We ran harmonic transition-state theory on rev-vdW-DF2 on the reaction Ru(dmbd)(CO)3* → Ru(dmbd)(CO)2* + CO* on Ru(0001) precovered with 0.6 dmbd per nm² (1.59 nm² cell, dmbd: 2,3-dimethylbutadiene) (remark: this method missed its lab check on clean surfaces' barriers; a ligand is bound by another atom than usual; may be too fast, as any rise to the separated fragments isn't counted) and found that its log10 k_fwd (s⁻¹) at 200 °C is 10.2, its log10 k_fwd (s⁻¹) at 300 °C is 10.6 and its log10 k_fwd (s⁻¹) at 400 °C is 10.9.

When the dissociation of adsorbed CO into C and O adatoms on Ir(211) at an initial O coverage of 3.7 nm⁻² (1.09 nm² cell) is calculated with harmonic transition-state theory on rev-vdW-DF2 (remark: this method missed its lab check on clean surfaces' barriers), the log10 k_fwd (s⁻¹) at 200 °C is -15.6, the log10 k_fwd (s⁻¹) at 300 °C is -10.9, the log10 k_fwd (s⁻¹) at 400 °C is -7.5, the log₁₀(k_−1/s⁻¹), reverse step, per site with θ = 1 for each reacting adsorbate, T = 300 °C is 6.4 and the log10 of the probability of reaction per impinging gas molecule at 300 °C, provided the layer does not block it is -9.4.

We ran harmonic transition-state theory on rev-vdW-DF2 on the reaction dmap* → CH3CHCH2N(CH3)CH3* + O* on Ni/Si-terminated NiSi(111) (dmap: 1-dimethylamino-2-propoxide) (remark: this method missed its lab check on barriers; further bonds break past the saddle) and found that its log10 k_fwd (s⁻¹) at 200 °C is 3.6, its log10 k_fwd (s⁻¹) at 300 °C is 5.3, its log10 k_fwd (s⁻¹) at 400 °C is 6.5 and its log₁₀(k_−1/s⁻¹), reverse step, per site with θ = 1 for each reacting adsorbate, T = 300 °C is -5.6.

We ran harmonic transition-state theory on RPBE//rev-vdW-DF2 on the loss of one H atom from adsorbed CH3CH2CH2CH3 to the Mo(110) surface, leaving CH3CH2CH2CH2* and H* (remark: the reactant is unbound in this method, so this means little) and found that its log10 k_fwd (s⁻¹) at 200 °C is 4.1, its log10 k_fwd (s⁻¹) at 300 °C is 5.5 and its log10 k_fwd (s⁻¹) at 400 °C is 6.5.

When CCHCHCHCCHC* dissociation into CHCCHCHCHC* and C* on Rh(211) is calculated with harmonic transition-state theory on r2SCAN+rVV10//rev-vdW-DF2 (remark: the same calculation in rev-vdW-DF2 missed its lab check on barriers; the slab's lower magnetic state isn't used), the log10 k_fwd (s⁻¹) at 200 °C is -0.4, the log10 k_fwd (s⁻¹) at 300 °C is 2.0, the log10 k_fwd (s⁻¹) at 400 °C is 3.7 and the log₁₀(k_−1/s⁻¹), reverse step, per site with θ = 1 for each reacting adsorbate, T = 300 °C is -4.0.